compound  case  method  remark  base-10 logarithm of the uptake rate on Mo(110) relative to Si3N4 at 250 °C  base-10 logarithm of the uptake rate on Mo(110) relative to Si3N4 at 400 °C  base-10 logarithm of the uptake rate on Mo(110) relative to Si3N4 at 550 °C
bare Mo(110) vs. amorphous Si3N4, NH2 and NH densities 4.3 and 4.3 nm⁻²  initial uptake of MoCl5 after the inhibitor trimethylamine (100 Pa; a layer with a one-molecule gap in each cell wherever it stays), gas-phase precursor at a pressure of 10 Pa  transition-state theory on optB88-vdW//r2SCAN+rVV10 (no better than guessing on published processes)  r2SCAN+rVV10 missed its lab check on sticking probabilities; first steps on ideal surfaces, not a film's selectivity; one patch of a glass that a learned potential made; the slab has a lower form; this approach missed its lab check on selectivity; uptake on Mo(110) may be too high; uptake on Si3N4 may be too high  0.0  0.0  0.4